Calculated properties

an O vacancy near the interface of amorphous HfO2 on amorphous InGa3Zn2O8, 0.7 Å into the amorphous InGa3Zn2O8 from interface 2, at a site bonded to 1 Ga + 1 Hf + 1 Zn
functional: TASK
remark: one site in one model; shallow levels aren't counted; a lower structure may be missing
stable charge across the gap of amorphous InGa3Zn2O8: 2 e

H atom transfer from adsorbed PH₂ to the Al-terminated θ-CuAl₂(001) surface, leaving PH*
functional: harmonic transition-state theory on RPBE//rev-vdW-DF2
log10 of the forward rate constant in s⁻¹ (200 °C): 7.9
log10 of the forward rate constant in s⁻¹ (300 °C): 8.7
log10 of the forward rate constant in s⁻¹ (400 °C): 9.3
log10 of the backward rate constant in s⁻¹ (300 °C, per site at unit coverages): 4.9

diamond cubic Si (Fd-3m), Au on Si's site next to interstitial C, charge 0, spin 3/2, about Cs symmetry, nucleus: Si with 1 C at 1.83 Å, 3 Si at 2.32 to 2.50 Å and 1 Au at 2.48 Å, 1.83 Å from the atom with the most spin
functional: HSE06
remark: a state with opposed spins is lower; the ground state is unsure; the isotropic part lacks core polarization
principal ²⁹Si hyperfine value (smallest in size): 2.99 MHz
principal ²⁹Si hyperfine value (middle in size): 20.4 MHz
principal ²⁹Si hyperfine value (largest in size): 20.6 MHz

gaseous Mo(CO)(CNMe), name: carbonyl(methyl isocyanide)molybdenum
functional: PBE0-D3(BJ)//ωB97X-D3(BJ)
remark: not checked against measurements
anion vertical detachment energy: 1.60 eV

adsorbed BH₂OC(CF₃)(CHC(CF₃)(O)) on Ir(211)
functional: rev-vdW-DF2
remark: a bond is so stretched that an adsorbate may be little more than its pieces; some starts fell apart, so it may be short-lived
shortest bond from adsorbate B to surface Ir: 2.08 Å
shortest bond from adsorbate H to surface Ir: 1.64 Å
shortest bond from adsorbate C to surface Ir: 2.11 Å
shortest bond from adsorbate O to surface Ir: 2.06 Å
B-H bond length within the adsorbate: 1.20 Å
B-O bond length within the adsorbate: 1.37 Å

an O vacancy near the interface of amorphous HfO2 on monolayer WS2, 6.1 Å into the amorphous HfO2 from interface 1, total charge +1, reaction: H in the O vacancy → the vacancy + H on a nearby anion
functional: r2SCAN+rVV10 + transition-state theory with a kT/h prefactor
remark: one path at one site in one model; not checked against measurements
log10 of the zero-point-corrected forward rate per second (at 125 °C): -21.6
log10 of the zero-point-corrected forward rate per second (at 400 °C): -7.3

gas-phase dissociation Fe(C2Me2)(CO)3⁺ → Fe(CO)3⁺ + MeC≡CMe, C2Me2: 2-butyne
functional: ωB97M-V//ωB97X-D3(BJ)
remark: not checked against measurements; far from the other functionals; a ground state's spin is unsure
dissociation energy at 0 K: 1.61 eV

O-vacancy defect in an a-Ga-Zn-O film composition of Ga:Zn = 2:1 (atomic), sample #2, 168 atoms
functional: HISS + transition-state theory with r2SCAN prefactors
remark: a learned potential made the glass; not checked against measurements
log10 of the defect's diffusivity in cm²/s (charge +2, at 100 °C): -27.1
log10 of the defect's diffusivity in cm²/s (charge +2, at 200 °C): -21.3
log10 of the defect's diffusivity in cm²/s (charge +2, at 300 °C): -17.6
log10 of the defect's diffusivity in cm²/s (charge +2, at 400 °C): -14.9

amorphous 5:1:3 indium-gallium-zinc oxide, O atom (bonded to 2 In and 2 Zn; 2.83 Å from the defect) at an O vacancy (charge 0; the missing O was bonded to 3 In and 1 Ga; nearest metals In at 2.0 Å, In at 2.1 Å, In at 2.3 Å, Ga at 2.6 Å and In at 3.5 Å)
functional: r²SCAN
remark: such values missed their lab check; a learned potential made the glass; it may ionize in a larger cell
quadrupole coupling C_Q of ¹⁷O: 1.81 MHz
field-gradient asymmetry η: 0.40

Al (Fm-3m), (775) surface, unreconstructed, vicinal to (111)
functional: LDA on rescaled PBEsol geometries
remark: not checked against measurements
surface energy: 1.06 J/m²
lab value: Al (Fm-3m): mean surface energy 0.98 J/m² (solid-vapor surface)

a-InGaZnO₄ at a low density of 5.53 g/cm³, Zn atom (bonded to 4 O; 2.81 Å from the defect) at interstitial H (charge +1; as a hydroxyl; nearest metals Zn at 2.3 Å, Ga at 2.5 Å, In at 2.6 Å, Zn at 2.8 Å and In at 2.9 Å)
functional: HSE06 on r2SCAN geometries
remark: such values missed their lab check; a learned potential made the glass
quadrupole coupling C_Q of ⁶⁷Zn: -12.0 MHz

GaN, phosphorus substitutional on nitrogen neighboring a gallium-site vacancy, energetically preferred configuration in each charge state
functional: r²SCAN
remark: not checked against measurements
lowest principal value of the elastic dipole (positive if it expands the crystal) (charge -3, Fermi level at the valence band top): 9.2 eV
middle principal value of the elastic dipole (positive if it expands the crystal) (charge -3, Fermi level at the valence band top): 12.3 eV
highest principal value of the elastic dipole (positive if it expands the crystal) (charge -3, Fermi level at the valence band top): 21.7 eV

CCCHCHO* dissociation to CHCHCC* + O* at the (111) surface of copper
functional: optB88-vdW//rev-vdW-DF2
remark: not checked against measurements
reaction energy (each species adsorbed separately): 0.99 eV

Ruddlesden-Popper form of Sr₂TiO₄, -1% biaxially strained (001) film, I4/mmm structure, axes as in the high-symmetry RP parent cell, a ≤ b
functional: PBEsol on r2SCAN+rVV10 geometries
remark: not checked against measurements
mean Born effective charge of O along a: -2.98 e
mean Born effective charge of O along b: -2.98 e
mean Born effective charge of O along c: -2.61 e

one W atom on a free-standing pristine WSe₂ monolayer with the trigonal prismatic 1H structure
functional: RPBE on r2SCAN+rVV10 geometries
remark: not checked against measurements; assumes that the spin changes freely; a lower state that displaces an atom of the sheet isn't counted
barrier to pass through the sheet from its deepest site: 1.42 eV

electron-impact cracking of NbFCl gas to NbF⁺ + Cl + 2e⁻
functional: PBE0-D3(BJ)//ωB97X-D3(BJ)
remark: not checked against measurements
thermochemical threshold energy at 0 K: 12.43 eV

amorphous 1:3:6 indium-gallium-zinc oxide, Zn atom (bonded to 5 O; 2.66 Å from the defect) at interstitial H (charge +1; as a hydroxyl; nearest metals Zn at 2.5 Å, Zn at 2.7 Å, In at 2.7 Å, Zn at 2.7 Å and Ga at 2.8 Å)
functional: r²SCAN
remark: such values missed their lab check; a learned potential made the glass; includes a lasting rearrangement of the glass
quadrupole coupling C_Q of ⁶⁷Zn: -26.0 MHz
field-gradient asymmetry η: 0.40

Nb (Im-3m), one nitrogen atom captured by a single vacancy, equilibrium vacancies, 1 bar NH₃ + 1 bar H₂, compound formation excluded
functional: r2SCAN+rVV10 on rescaled r2SCAN geometries
remark: not checked against measurements
log10 of the solubility in N atoms per host atom (100 °C): -2.0

clean molybdenum (110) surface, reaction Ru(EtCp)2 → C14H17Ru* + H* (by C-H scission; Ru(EtCp)2 = bis(ethylcyclopentadienyl)ruthenium) at a full inhibitor layer of pyridine (bound by pyridine → C5H4N* + ½ H2; 4.6 per nm²), less one molecule per cell,, 10 Pa gas pressure, 1.54 nm² cell
functional: transition-state theory on rev-vdW-DF2//r2SCAN+rVV10
remark: not checked against measurements; assumes that the H is carried off; the inhibitors move aside, over an unknown barrier; with estimated vibrations
log10 of the net rate per site in s⁻¹, ignoring competing reactions (150 °C): -2.3
log10 of the net rate per site in s⁻¹, ignoring competing reactions (250 °C): -2.1
log10 of the net rate per site in s⁻¹, ignoring competing reactions (350 °C): -2.0

Sn-substituted Zn₀.₆₇Mg₀.₃₃O in the rocksalt structure (cation-site occupancy: 2.08% Sn, 2.08% compensating vacancies), zero pressure, one Zn₃₀Mg₁₆SnO₄₈ SQS
functional: LDA
remark: not checked against measurements
lattice constant a: 4.203 Å

bare TiN (100) substrate, F atom (bonded to Ti of the surface) of reacted hexafluoroacetylacetone (enol) (split into C5H2F5O2 (on Ti) and F (on Ti)), areal coverage of 0.86 per square nanometer
functional: RPBE ΔSCF on r2SCAN+rVV10 geometries
remark: not checked against measurements; other products may be lower
core-level F 1s binding-energy shift (relative to F bonded to C in gaseous Hhfac, 1.34 Å from its heavy neighbour, after adding the adsorbate-free surface's work function): -7.83 eV

C₇H₃NO₄ dianion in water, singlet; ligand, in any protonation state: dipicolinate
functional: ωB97M-V/SMD//B3LYP-D4 with no outer waters
HOMO energy: -9.342 eV
LUMO energy (may be a diffuse state): 0.897 eV
continuum solvation energy: -827.9 kJ/mol
dipole moment (about the center of mass): 13.99 D

amorphous SiO₂ with 4.1 OH groups/nm², F atom (in C2F3O2; bonded to C; one of 3 alike) of the adsorbed product of the step OH* + CF3COOH → O2CCF3* + H2O, areal coverage of 0.69 per square nanometer
functional: PBEsol ΔSCF on r2SCAN+rVV10 geometries
remark: its lab check passed, but had no case like this; one small patch, and a learned potential made the glass; the surface is metastable, as it has a lower form; the product may have lower forms
core-level F 1s binding energy (from the vacuum level of the adsorbate-free surface, calibrated to one measured line): 693.94 eV

substrate-free film with 10 layers of cations cut parallel to (-201) from a theta-phase Al₂O₃ crystal (C2/m), indices based on a 11.8 × 2.9 × 5.6 Å unit cell, bare surfaces
functional: one-shot HSE06 on r2SCAN+rVV10 orbitals and geometries
remark: this method missed its lab check; the k-mesh can miss a band edge
ionisation energy (from the bulk band edge, mean of both faces): 9.20 eV

amorphous Ta₂O₅ with 4.7 OH/nm², reaction C2H5O* → C2H4 + O* + H* at a full inhibitor layer of ethanol (bound by EtOH + OH* → C2H5O* + H2O; 4.7 per nm²), surface cell area 1.27 nm²
functional: transition-state theory on r2SCAN+rVV10
remark: this method missed its lab check on layers' densities and losses; one patch of a glass that a learned potential made; the slab has a lower form
Arrhenius activation energy of the forward reaction (250 °C): 1.90 eV
log10 of the prefactor of the forward reaction in s⁻¹ (250 °C): 12.7
log10 of the rate constant of the forward reaction in s⁻¹ (250 °C): -5.6
log10 of the reverse rate constant in s⁻¹ (250 °C): 6.3
Arrhenius activation energy of desorption of the gaseous product (250 °C): 0.26 eV
log10 of the prefactor of desorption of the gaseous product in s⁻¹ (250 °C): 14.9

Hf₀.₅Zr₀.₅O₂ in the monoclinic P21/c phase with cation-site fractions of 12.5% Al and 6.25% Ge and a compensating O-site vacancy fraction of 3.12%, zero pressure, one Hf₁₃Zr₁₃Al₄Ge₂O₆₂ SQS
functional: r²SCAN
mean static permittivity (at fixed strain): 18.8
lowest principal static permittivity (at fixed strain): 16.7
middle principal static permittivity (at fixed strain): 19.1
highest principal static permittivity (at fixed strain): 20.4

dissociation of adsorbed N₂H₄ into 2 adsorbed NH₂ on Ru(0001) with 9.8 preadsorbed NH per nm², supercell area of 1.02 nm²
functional: harmonic transition-state theory on r2SCAN+rVV10//rev-vdW-DF2
remark: the same calculation in rev-vdW-DF2 missed its lab check on clean surfaces' barriers; the layer rearranges into a higher form than its reference, and a lower one may exist; the barrier may be too high, as the path starts above the reactants' lowest state
log10 of the forward rate constant in s⁻¹ (200 °C): 6.6
log10 of the forward rate constant in s⁻¹ (300 °C): 7.6
log10 of the forward rate constant in s⁻¹ (400 °C): 8.4
log10 of the backward rate constant in s⁻¹ (300 °C, per site at unit coverages): -2.9

a free-standing (111) film of 4 cation layers cut from cubic P-43m ZrO2, bare, held to its symmetry
functional: r2SCAN+rVV10
remark: not checked against measurements; keeps its phase only while its symmetry is held
mean bond length of O bound to 3 cations (at the face with the higher vacuum level): 2.23 Å
mean Bader charge of O bound to 3 cations (at the face with the higher vacuum level): -1.35 e
mean bond length of O bound to 4 cations (at the face with the higher vacuum level): 2.20 Å
mean Bader charge of O bound to 4 cations (at the face with the higher vacuum level): -1.34 e

bare W(110), ordered monolayer of the carboxylic acid C3H6O2 (R-COOH → RCOO* + ½ H2, R = ethyl)
functional: rev-vdW-DF2
remark: this kind of calculation missed its lab check; at one density or more, a carboxylate has bent over, and binds through its carbon too
packing density with the lowest energy per molecule (out of 3.54, 4.04 and 4.72): 4.72 molecules/nm²

stack of two identically oriented InSe monolayers with a lateral offset midway between those of AbbA BccB and AbbA CaaC, P = 0.5 GPa along the layer normal, ABC notation starting at the bottom, uppercase for anion sites
functional: optB86b-vdW
remark: not checked against measurements; sensitive to the choice of valence shells
energy (enthalpy) relative to AbbA BccB stacking: 26.04 meV per unit cell
interlayer spacing between the facing atomic planes: 3.051 Å

3C-SiC (F-43m), interstitial Ge, in the lowest form on its migration path
functional: r²SCAN
remark: a rival form or path lies close; not checked against measurements
lowest principal value of the elastic dipole (positive if it expands the crystal) (charge 0): 17.9 eV
middle principal value of the elastic dipole (positive if it expands the crystal) (charge 0): 35.8 eV
highest principal value of the elastic dipole (positive if it expands the crystal) (charge 0): 49.0 eV

Cl replacing Ni at the coincidence interface between NiAl(110) and Ru(0001), interfacial solute density of one atom per 0.93 nm², 8:15 surface cells in coincidence at 30°, ruthenium layer strained by -0.2% and -2.2%
functional: RPBE
remark: not checked against measurements; an idealized interface, with no sites tried inside the Ru
segregation energy from a substitutional site in bulk NiAl (negative if bound) (most stable site): -1.60 eV